Calculated properties

1. YTiO3Br [#12]: HSE06 calculated least direct gap 4.35 eV
2. orthorhombic SnCl2 [Pnma]: r²SCAN net magnetic moment 0.00 μB/atom
3. PdBr2 [#14]: rev-vdW-DF2 net magnetic moment 0.00 μB/atom
4. Ti5Ge3 [P63/mcm]: r²SCAN density 5.92 g/cm³, energy above competing phases -44 meV/atom, cohesive energy 5.13 eV/atom, states at Fermi level 0.55 per eV per atom
5. WNiB2 [Pmma], (001) surface, no spin: r²SCAN surface energy 2.02 J/m2
6. Rb2TlInF6 [#87]: r2SCAN+rVV10 net magnetic moment 0.00 μB/atom
7. Ba7HfSn6O21 [#123]: HSE06 calculated band gap 2.59 eV
8. Al2O3 [#33]: r²SCAN net magnetic moment 0.00 μB/atom
9. LiYPb [#216]: r²SCAN density 5.76 g/cm³, energy above competing phases 178 meV/atom, cohesive energy 3.34 eV/atom
10. CaGe2Br6 [#162]: r2SCAN+rVV10 volume 30.1 Å³/atom
11. Th3Al3Si [#44]: phonons alone in PBEsol, at 300 K mean free path of electrons at 300 K 5.3 nm
12. NiCr2Se2S2 [C2/m]: r2SCAN, averaged at 300 K mean hole mass 0.87 mₑ
13. Ba2SrAsN [#63]: HSE06 calculated least direct gap 1.40 eV, density 5.11 g/cm³, energy above competing phases 31 meV/atom
14. NaLi5Sb2 [P-4m2]: HSE06 calculated band gap 1.12 eV
15. NaBrCl4 [#140]: r²SCAN volume 25.8 Å³/atom
16. Pb2DySbO6 [R-3]: r²SCAN (remark: 4f levels left out) calculated band gap 3.32 eV